DFT results

Calculations on a 2D sheet of Ga2TeSe (+2% uniaxial strain along a shortest lattice vector) with vdW-DF-cx (remark: without LO-TO splitting) yield an ω_max(Γ) of 291 cm^-1. With DFT (PBEsol), we obtain for a 2D sheet of CoTiO2Br2 (-1% uniaxial strain in its plane, at right angles to a shortest lattice vector) a net magnetization of 0.50 Bohr magnetons per atom.